Computed values

According to ωB97M(2)//PBE0-D3(BJ), the gas-phase reaction SbBr3 + NH3 → SbBr2(NH2) + HBr (remark: not checked against measurements) has a reaction enthalpy ΔHr at T = 298 K of 75.9 kJ/mol.